Computed values

Crystal, System, Method, Remark, Core-level Cl 2p3/2 binding-energy shift (relative to Cl bonded to Si in gaseous Si2Cl6) [eV], Initial-state part of the Cl 2p3/2 shift (relative to Cl bonded to Si in gaseous Si2Cl6) [eV], Final-state (screening) part of the Cl 2p3/2 shift (relative to Cl bonded to Si in gaseous Si2Cl6) [eV]
bare monoclinic-phase HfO₂ (1̄11) substrate, "Cl atom (bonded to Hf of the surface) of the adsorbed product of the step SiCl3* → SiCl2* + Cl* (earlier: Si2Cl6 dissociates at its bond to SiCl3; SiCl3 = trichlorosilyl), at a coverage of 0.76/nm²", r2SCAN ΔSCF on r2SCAN+rVV10 geometries, not checked against measurements; the product may have lower forms, -3.37, -1.99, -1.38